r2SCAN+rVV10 run on α-cristobalite SiO2(101) with 2.4 OSiMe3 and 2.4 OH per nm², O atom (in a molecule with no bond to the surface; bonded to C; accepting an H bond from O) of intact adsorbed benzaldehyde, coverage 0.61 per nm² (remark: one of several forms of this termination; at best metastable, as a reacted form is lower) finished: r(O-C) = 1.22 angstrom, r(H···A) as hydrogen-bond acceptor from O–H = 1.67 angstrom, height above the topmost non-hydrogen atom of the adsorbate-free surface = -1.2 angstrom
r2SCAN+rVV10 run on clean monoclinic HfO2(-111) surface, O atom (bonded to C) of intact adsorbed CO, at a coverage of 0.76/nm² finished: r(O-C) = 1.12 angstrom, height above the topmost non-hydrogen atom of the adsorbate-free surface = 2.3 angstrom